* orthorhombic BaCa2FeO5 (Immm): PBEsol (remark: doubtful) incompressibility 128 GPa
* Pb5SnTe6 (C2/m): HISS incompressibility 44 GPa
* orthorhombic ZrMoS4 (Pmmn): GFN1-xTB (tight binding) (remark: doubtful: it relaxed to a cell whose proportions differ from the given one's by over 8%) incompressibility 52 GPa
* trigonal ordered Zr1.5Ti0.5BiAs (P3m1): PBEsol incompressibility 109 GPa
* orthorhombic ordered MoAs0.5P0.5 (Imm2): PBEsol incompressibility 220 GPa
* rhombohedral GaAl6P4As3 (R3m): PET-OMat-S (machine-learned potential) incompressibility 74 GPa
* orthorhombic Ti3PtB4 (Pmmm): PBEsol incompressibility 248 GPa
* Na2CdI4 (I-42m): PET-OMat-S (machine-learned potential) incompressibility 4 GPa
* triclinic CuAgSe4O10 (P-1): SevenNet-0+D3(BJ) (machine-learned potential) incompressibility 16 GPa
* tetragonal AgHg2InTe4 (I-42m): r2SCAN incompressibility 41 GPa
* tetragonal Ti4RuPd (P4/mmm): HSE06 incompressibility 169 GPa
* Fe2NiSn (F-43m): PET-OMat-S (machine-learned potential) incompressibility 138 GPa